{"compound": "amorphous SiO2 surface bearing 4.1 OH groups per nm²", "system": "reaction [C2H3O2]* + TiCl4 → Cl* + [C2H3O2]TiCl3 at a full inhibitor layer of acetic acid (bound by AcOH + OH* → C2H3O2* + H2O; 3.4 per nm²), at a gas pressure of 10 Pa, in a 1.45 nm² simulation cell", "method": "transition-state theory on rev-vdW-DF2//r2SCAN+rVV10", "remark": "not checked against measurements; an unconfirmed saddle; one patch of a glass that a learned potential made; the separated products may be too high; the slab has a lower form; with estimated vibrations", "log10 of the net rate per site in s⁻¹ at 150 °C, ignoring competing reactions": -8.7, "log10 of the net rate per site in s⁻¹ at 250 °C, ignoring competing reactions": -7.2, "log10 of the net rate per site in s⁻¹ at 350 °C, ignoring competing reactions": -6.1}